Relaxed structures from a DFT study of SiHCl3 adsorbed on 4H-SiC(0001), with one H on each top Si atom

They can include metastable forms and reference structures, such as a clean host or a free molecule. Learned potentials proposed many of the starting structures, and made any amorphous part.

A slab (C48Cl3H25Si49), relaxed in r2SCAN+rVV10 with the first 36 atoms held:
125
Lattice="10.6518 0 0 -5.3259 9.2248 0 0 0 32" pbc="T T F"
H 0 0 5
H 5.326 0 5
H 2.663 1.537 5
H 7.989 1.537 5
H 0 3.075 5
H 5.326 3.075 5
H -2.663 4.612 5
H 2.663 4.612 5
H 0 6.15 5
H 5.326 6.15 5
H -2.663 7.687 5
H 2.663 7.687 5
C 0 0 6.098
C 5.326 0 6.098
C 2.663 1.537 6.098
C 7.989 1.537 6.098
C 0 3.075 6.098
C 5.326 3.075 6.098
C -2.663 4.612 6.098
C 2.663 4.612 6.098
C 0 6.15 6.098
C 5.326 6.15 6.098
C -2.663 7.687 6.098
C 2.663 7.687 6.098
Si 3.551 0 6.729
Si 8.877 0 6.729
Si 0.888 1.537 6.729
Si 6.213 1.537 6.729
Si -1.775 3.075 6.729
Si 3.551 3.075 6.729
Si 0.888 4.612 6.729
Si 6.213 4.612 6.729
Si -1.775 6.15 6.729
Si 3.551 6.15 6.729
Si -4.438 7.687 6.729
Si 0.888 7.687 6.729
C 3.551 0 8.617
C 8.877 0 8.617
C 0.888 1.537 8.617
C 6.214 1.537 8.617
C -1.775 3.075 8.617
C 3.551 3.075 8.617
C 0.888 4.612 8.617
C 6.214 4.612 8.617
C -1.775 6.15 8.617
C 3.551 6.15 8.617
C -4.438 7.687 8.617
C 0.888 7.687 8.617
Si 0 0 9.246
Si 5.326 0 9.246
Si 2.663 1.537 9.246
Si 7.989 1.537 9.246
Si 0 3.075 9.246
Si 5.326 3.075 9.246
Si -2.663 4.612 9.246
Si 2.663 4.612 9.246
Si 0 6.15 9.246
Si 5.326 6.15 9.246
Si -2.663 7.687 9.246
Si 2.663 7.687 9.246
C 0 0 11.129
C 5.326 0 11.129
C 2.663 1.537 11.129
C 7.989 1.537 11.129
C 0 3.075 11.129
C 5.326 3.075 11.129
C -2.663 4.612 11.13
C 2.663 4.612 11.129
C 0 6.15 11.129
C 5.326 6.15 11.129
C -2.663 7.687 11.129
C 2.663 7.687 11.129
Si 1.775 0 11.764
Si 7.101 0 11.764
Si -0.888 1.537 11.764
Si 4.438 1.537 11.764
Si 1.775 3.075 11.764
Si 7.101 3.075 11.764
Si -0.888 4.612 11.764
Si 4.438 4.612 11.764
Si -3.551 6.15 11.764
Si 1.775 6.15 11.764
Si -0.888 7.687 11.764
Si 4.438 7.687 11.764
C 1.775 0 13.656
C 7.101 0 13.656
C -0.888 1.537 13.656
C 4.438 1.537 13.656
C 1.775 3.075 13.656
C 7.101 3.075 13.657
C -0.888 4.612 13.657
C 4.438 4.612 13.655
C 1.775 6.15 13.656
C -3.551 6.15 13.657
C -0.888 7.688 13.655
C 4.438 7.687 13.656
Si 0 0 14.273
Si 5.326 0 14.273
Si 2.663 1.537 14.272
Si 7.989 1.537 14.273
Si 0 3.074 14.273
Si 5.325 3.075 14.273
Si -2.663 4.612 14.273
Si 2.663 4.612 14.272
Si 5.325 6.149 14.273
Si 0 6.15 14.273
Si -2.662 7.688 14.273
Si 2.663 7.687 14.273
H 5.326 0.001 15.764
H 2.663 1.537 15.763
H 7.992 1.536 15.764
H 0.001 3.071 15.763
H 5.321 3.076 15.762
H -2.664 4.613 15.763
H 2.662 4.612 15.764
H 5.322 6.147 15.763
H 0 6.154 15.763
H -2.659 7.69 15.762
H 2.663 7.687 15.764
H -5.325 9.224 15.764
Cl 6.93 3.007 18.485
Cl -0.796 4.571 18.475
Cl -3.612 6.324 18.492
Si 7.944 4.633 19.156
H 7.952 4.629 20.623

A slab (C48Cl3H25Si49), relaxed in r2SCAN+rVV10 with the first 36 atoms held:
125
Lattice="10.6518 0 0 -5.3259 9.2248 0 0 0 32" pbc="T T F"
H 0 0 5
H 5.326 0 5
H 2.663 1.537 5
H 7.989 1.537 5
H 0 3.075 5
H 5.326 3.075 5
H -2.663 4.612 5
H 2.663 4.612 5
H 0 6.15 5
H 5.326 6.15 5
H -2.663 7.687 5
H 2.663 7.687 5
C 0 0 6.098
C 5.326 0 6.098
C 2.663 1.537 6.098
C 7.989 1.537 6.098
C 0 3.075 6.098
C 5.326 3.075 6.098
C -2.663 4.612 6.098
C 2.663 4.612 6.098
C 0 6.15 6.098
C 5.326 6.15 6.098
C -2.663 7.687 6.098
C 2.663 7.687 6.098
Si 3.551 0 6.729
Si 8.877 0 6.729
Si 0.888 1.537 6.729
Si 6.213 1.537 6.729
Si -1.775 3.075 6.729
Si 3.551 3.075 6.729
Si 0.888 4.612 6.729
Si 6.213 4.612 6.729
Si -1.775 6.15 6.729
Si 3.551 6.15 6.729
Si -4.438 7.687 6.729
Si 0.888 7.687 6.729
C 3.551 0 8.617
C 8.877 0 8.617
C 0.888 1.537 8.617
C 6.214 1.537 8.617
C -1.775 3.075 8.617
C 3.551 3.075 8.617
C 0.888 4.612 8.617
C 6.214 4.612 8.617
C -1.775 6.15 8.617
C 3.551 6.15 8.617
C -4.438 7.687 8.617
C 0.888 7.687 8.617
Si 0 0 9.246
Si 5.326 0 9.246
Si 2.663 1.537 9.246
Si 7.989 1.537 9.246
Si 0 3.075 9.246
Si 5.326 3.075 9.246
Si -2.663 4.612 9.246
Si 2.663 4.612 9.246
Si 0 6.149 9.246
Si 5.326 6.15 9.246
Si -2.663 7.687 9.246
Si 2.663 7.687 9.246
C 0 0 11.129
C 5.326 -0.001 11.129
C 2.663 1.537 11.129
C 7.989 1.537 11.129
C 0 3.075 11.129
C 5.326 3.075 11.129
C -2.663 4.612 11.129
C 2.663 4.612 11.129
C 0 6.149 11.129
C 5.326 6.15 11.129
C -2.663 7.687 11.129
C 2.663 7.687 11.129
Si 1.775 -0.001 11.764
Si 7.101 0 11.764
Si -0.887 1.537 11.764
Si 4.438 1.537 11.764
Si 1.776 3.075 11.764
Si 7.101 3.075 11.764
Si -0.887 4.612 11.764
Si 4.438 4.612 11.764
Si -3.55 6.149 11.764
Si 1.776 6.15 11.764
Si -0.888 7.687 11.764
Si 4.438 7.687 11.764
C 7.101 0 13.657
C -0.887 1.537 13.656
C 4.438 1.537 13.655
C 1.776 3.075 13.657
C 7.101 3.075 13.656
C -0.887 4.612 13.656
C 4.439 4.612 13.656
C -3.55 6.149 13.657
C 1.775 6.15 13.656
C -0.888 7.687 13.656
C 4.438 7.687 13.656
C -3.551 9.224 13.656
Si 0 0 14.272
Si 5.326 -0.001 14.273
Si 2.663 1.536 14.273
Si 7.99 1.537 14.273
Si 0.001 3.074 14.273
Si 5.326 3.074 14.272
Si -2.662 4.612 14.273
Si 2.663 4.612 14.273
Si 0 6.149 14.273
Si 5.326 6.15 14.273
Si -2.663 7.686 14.273
Si 2.663 7.687 14.273
H 0 0 15.763
H 2.662 1.532 15.762
H 7.993 1.539 15.763
H 0.001 3.074 15.764
H 5.326 3.073 15.761
H -2.659 4.61 15.763
H 2.664 4.615 15.763
H 0 6.149 15.764
H 5.323 6.152 15.763
H -2.663 7.686 15.764
H 2.663 7.688 15.764
H -0.003 9.223 15.763
Cl 6.331 1.396 18.51
Cl 3.414 2.977 18.489
Cl 6.242 4.713 18.479
Si 5.328 3.035 19.164
H 5.324 3.048 20.63
